Formula; Space group; Method; E_form [eV/atom]
Ga3Pd2Ce; P6/mmm; DFT (r2SCAN); -0.78
CuPtMg2; P4/mmm; DFT (r2SCAN); -0.50
UCoKTe3; Cmcm; r2SCAN+rVV10; -0.86
VRbBr3; P-3c1; r2SCAN+U+rVV10; -1.56
AlGaPd6Ba2; R-3m; DFT (r2SCAN); -0.66
Bi2FeHf4; I4/mcm; DFT (r2SCAN); -0.28
Ni4HfB4; P42/nmc; DFT (r2SCAN); -0.43
GaTi3; Pm-3n; DFT (r2SCAN); -0.33